First-principles data

crystal, system, method, remark, result
amorphous oxide of Ga and Zn in the atomic ratio 1:1, "O atom (bonded to 2 Ga and 1 Zn at 1.81 to 2.01 Å), quenched, defect-free, sample ID 4", DFT (r2SCAN), "such values missed their lab check; a learned potential made the glass; the sign means little, as η is near 1", ¹⁷O C_Q 4.93 MHz; asymmetry parameter of the nuclear quadrupole interaction 0.92
a-In2O3, "O atom (bonded to 4 In; 3.92 Å from the defect) at interstitial H (charge -1; as a hydroxyl; nearest metals In at 2.5 Å, In at 2.6 Å, In at 2.6 Å, In at 2.7 Å and In at 3.0 Å)", LAK on r2SCAN geometries, "such values missed their lab check; a learned potential made the glass; it may ionize in a larger cell; metals trap two of the electrons, and in HSE06 such forms are almost never as stable as charge +1; includes a lasting rearrangement of the glass", ¹⁷O C_Q 1.53 MHz
amorphous oxide of Ga and Zn in the atomic ratio 5:1, "O atom (bonded to 3 Ga; 3.99 Å from the defect) (the higher in coupling of 2 such) at interstitial H (charge +1; as a hydroxyl; nearest metals Ga at 2.3 Å, Ga at 2.4 Å, Ga at 2.5 Å, Ga at 2.6 Å and Ga at 3.4 Å)", LAK on r2SCAN geometries, such values missed their lab check; a learned potential made the glass; includes a lasting rearrangement of the glass, ¹⁷O C_Q 5.30 MHz
"amorphous multicomponent oxide with In, Ga and Zn cations in a mole ratio of 4:1:1", "O atom (bonded to 2 In and 1 Ga; 3.99 Å from the defect) at an O vacancy with one H 3.5 Å away (charge -1; as H on metal; the missing O was bonded to 2 In and 1 Ga; the metals nearest to the vacant site are In at 1.7 Å, In at 1.8 Å, In at 2.1 Å, In at 3.0 Å and In at 3.6 Å)", DFT (r2SCAN), "such values missed their lab check; a learned potential made the glass; it may ionize in a larger cell; metals trap two of the electrons, and in HSE06 such forms are almost never as stable as charge +1", ¹⁷O C_Q 4.50 MHz; asymmetry parameter of the nuclear quadrupole interaction 0.65